{"formula": "the reaction BI3* → BI2* + I* on Mo(110) precovered with 23.2 B per nm²", "case": "1.12 nm² cell", "xc": "RPBE//rev-vdW-DF2", "reverse activation barrier from the separately adsorbed products [eV]": 0.87, "energy of the transition state relative to the gas-phase reactant [eV]": -0.13}
{"formula": "the reaction Sc(cyclo[CCHCHCHCH])* → Sc* + cyclo[CCHCHCHCH]* on Al/Sc-terminated Al3Sc(111) precovered with 13.8 Al per nm²", "case": "1.16 nm² cell", "xc": "rev-vdW-DF2", "remark": "this method missed its lab check on clean surfaces' barriers; DFT didn't follow the whole path", "reverse activation barrier from the separately adsorbed products [eV]": 0.41, "energy of the transition state less that on the clean surface, both relative to the gas [eV]": 0.75}
{"formula": "reaction Co(NO)* → Co* + NO* on Co/Si-terminated CoSi(100) precovered with 15.4 Si per nm²", "case": "periodic surface cell of 1.17 square nanometres", "xc": "rev-vdW-DF2", "remark": "this method missed its lab check on clean surfaces' barriers; the surface itself rearranges; the layer rearranges into a higher form than its reference, and a lower one may exist; the program warned about an electronic state", "reverse activation barrier from the separately adsorbed products [eV]": 1.74}
{"formula": "Si₂H₆* → SiH₃SiH₂* + H* on acac-precovered Ru(0001) (1.9 acac/nm²)", "case": "1.59 nm² cell, acac: acetylacetonate", "xc": "optB88-vdW//rev-vdW-DF2", "remark": "the same calculation in rev-vdW-DF2 missed its lab check on clean surfaces' barriers; an adsorbate has partly split; an adsorbed state may be short-lived", "reverse activation barrier from the separately adsorbed products [eV]": 0.12}
{"formula": "the reaction H2* → 2 H* on Ir(111) precovered with 16.5 Si per nm²", "case": "1.03 nm² cell", "xc": "optB88-vdW//rev-vdW-DF2", "remark": "the same calculation in rev-vdW-DF2 missed its lab check on clean surfaces' barriers; the layer has a lower arrangement that the search missed; the layer is metastable", "reverse activation barrier from the separately adsorbed products [eV]": 1.85, "energy of the transition state relative to the gas-phase reactant [eV]": 0.61}
{"formula": "SiH₃Cl* dissociation to SiH₂Cl* and H* on the Ni/Si-terminated NiSi(111) surface with 2.6 preadsorbed Si atoms per nm²", "case": "periodic surface cell of 1.16 square nanometres", "xc": "RPBE//rev-vdW-DF2", "reverse activation barrier from the separately adsorbed products [eV]": 1.21, "energy of the transition state relative to the gas-phase reactant [eV]": 0.66}
{"formula": "the reaction Si2H6* → SiH3SiH2* + H* on Si-terminated tetragonal MoSi2(112) precovered with 16.9 Si per nm²", "case": "1.24 nm² cell", "xc": "RPBE//rev-vdW-DF2", "remark": "the surface itself rearranges; the layer rearranges into a lower form than its reference; the layer has a lower arrangement that the search missed; counts from the reactant's rearranged layer", "reverse activation barrier from the separately adsorbed products [eV]": 1.71}
{"formula": "SiH₃Cl* → SiH₃* + Cl* on Si-terminated C54-TiSi₂(111) (8.8 preadsorbed Si/nm²)", "case": "periodic surface cell of 1.36 square nanometres", "xc": "RPBE//rev-vdW-DF2", "reverse activation barrier from the separately adsorbed products [eV]": 1.27, "energy of the transition state relative to the gas-phase reactant [eV]": 0.98}
{"formula": "reaction Rh(acac)3* → Rh(CH3C(O)CHC(CH2)O)(acac)2* + H* on Rh(111) precovered with 15.9 Si per nm²", "case": "1.57 nm² cell, acac: acetylacetonate", "xc": "RPBE//rev-vdW-DF2", "reverse activation barrier from the separately adsorbed products [eV]": 0.96, "energy of the transition state relative to the gas-phase reactant [eV]": 2.72}
{"formula": "reaction NH* + O* → OH* + N* on Si-terminated CoSi2(111) precovered with 16.1 Si per nm²", "case": "periodic surface cell of 1.12 square nanometres", "xc": "RPBE//rev-vdW-DF2", "remark": "the surface itself rearranges", "reverse activation barrier from the separately adsorbed products [eV]": 0.72}
{"formula": "reaction NH* → H* + N* on Al/Ni-terminated NiAl(110) precovered with 10.7 O per nm²", "case": "periodic surface cell of 0.94 square nanometres", "xc": "rev-vdW-DF2", "remark": "this method missed its lab check on clean surfaces' barriers; the surface itself rearranges", "reverse activation barrier from the separately adsorbed products [eV]": 1.18, "energy of the transition state less that on the clean surface, both relative to the gas [eV]": -0.37}